Q: What does r2SCAN with HSE06 band edges give for Al on Mg's site in Mg2SiO4 [Cmc21] (site 4a at 0 0.36 0.17) (remark: further charges may be stable)?
A: The (+/-) thermodynamic transition level above the valence band edge is 5.88 eV and the (+/-) thermodynamic transition level below the conduction band edge is 0.87 eV.